DFT results

According to r2SCAN ΔSCF on r2SCAN+rVV10 geometries, an N atom (in C2H6N; bonded to 2 C, and to Hf of the surface) of the adsorbed product of the step Hf(NMe2)4 → Hf(NMe2)3* + NMe2* on clean (-111) face of HfO2 in the monoclinic phase (surface coverage 0.76 nm⁻²) (remark: not checked against measurements; the product may have lower forms) has a core-level N 1s binding-energy shift (relative to N bonded to 2 C and Hf in gaseous Hf(NMe2)4) of -0.89 eV, an initial-state part of the N 1s shift (relative to N bonded to 2 C and Hf in gaseous Hf(NMe2)4) of 0.22 eV and a final-state (screening) part of the N 1s shift (relative to N bonded to 2 C and Hf in gaseous Hf(NMe2)4) of -1.11 eV.